DFT results

## AlMn (space group P4/mmm)
DFT-PBEsol results
DOS within ~0.4 eV of EF: 0.594 states/eV per atom
degree of spin polarisation around EF: -40.08 %
maximum site-projected spin moment: 2.295 μB
expt.: AlMn (τ, P4/mmm): ordered moment = 1.94 μB (for Mn)

## Ti3PtSi4 (space group Pm), Mo substituting for Ti (site 3 of 3), 1 in 12
DFT-PBEsol results
DOS within ~0.4 eV of EF: 0.607 states/eV per atom

## TaSe2 (space group P-6m2), O substituting for Se (site 3 of 4), 12.5% O
r2SCAN+D3(BJ) results
DOS within ~0.4 eV of EF: 0.627 states/eV per atom

## MnSn2 (space group I4/mcm), Ru substituting for Mn, 12.5% Ru
DFT-r2SCAN results
DOS within ~0.4 eV of EF: 0.453 states/eV per atom
degree of spin polarisation around EF: -14.23 %
net spin magnetisation per cell: 18.86 μB
maximum site-projected spin moment: 3.174 μB

## GaAg₃Ba₄ (space group Pmm2)
DFT-HSE06 results
DOS within ~0.4 eV of EF: 0.668 states/eV per atom

## VW₃S₅Se₃ (space group P3m1), neutral selenium vacancy (Vac_Se) (site 1 of 3), supercell of 36 atoms
rVV10 results
DOS within ~0.4 eV of EF: 0.179 states/eV per atom
degree of spin polarisation around EF: -8.27 %
net spin magnetisation per cell: 0.963 μB
maximum site-projected spin moment: 0.277 μB

## Sn4BiAsP (space group P21/m)
BEEF-vdW results
DOS within ~0.4 eV of EF: 0.399 states/eV per atom

## Zr2Ir3In2 (space group R-3m), Pt substituting for Ir (11-fold site), 16.7% Pt
MVS results
DOS within ~0.4 eV of EF: 0.299 states/eV per atom

## ZnCa₂NAs (space group P4/mmm), antimony incorporated on the arsenic sublattice (SbAs), on 1 of 6 sublattice sites
rev-vdW-DF2 results
DOS within ~0.4 eV of EF: 0.118 states/eV per atom

## Ni₁₄MnMo (space group P4/mmm), iron incorporated on the nickel sublattice (FeNi) (site 1 of 5), on 1 of 28 sublattice sites
DFT-r2SCAN results
DOS within ~0.4 eV of EF: 0.922 states/eV per atom
degree of spin polarisation around EF: -47.06 %
net spin magnetisation per cell: 25.15 μB
maximum site-projected spin moment: 3.783 μB

## BiLa₂Te (space group R3̄m)
DFT-r2SCAN results
DOS within ~0.4 eV of EF: 0.477 states/eV per atom

## Pt₂RhSc (space group P4/mmm)
PBEsol+SOC results
DOS within ~0.4 eV of EF: 0.804 states/eV per atom

## Sn₃Ge₂ (space group Cm), neutral tin vacancy (VSn) (site 2 of 6), supercell of 30 atoms
DFT (LDA) results
DOS within ~0.4 eV of EF: 0.300 states/eV per atom

## Ni₈Ta (space group I4/mmm), iron incorporated on the nickel sublattice (FeNi) (next to 11 Ni and 1 Ta), on 1 of 24 sublattice sites
DFT-PBEsol results
DOS within ~0.4 eV of EF: 1.137 states/eV per atom
degree of spin polarisation around EF: -22.40 %
net spin magnetisation per cell: 6.633 μB
maximum site-projected spin moment: 2.597 μB

## Fe₉Nb₂Hf (space group R3̄m), zirconium incorporated on the niobium sublattice (ZrNb), on 1 of 6 sublattice sites
optPBE-vdW results
DOS within ~0.4 eV of EF: 1.236 states/eV per atom
degree of spin polarisation around EF: -12.80 %
net spin magnetisation per cell: 28.99 μB
maximum site-projected spin moment: 1.537 μB

## Al₂GaN₂As (space group P3m1), neutral nitrogen on the arsenic site (NAs) (site 2 of 2), supercell of 48 atoms
HISS results
DOS within ~0.4 eV of EF: 0.045 states/eV per atom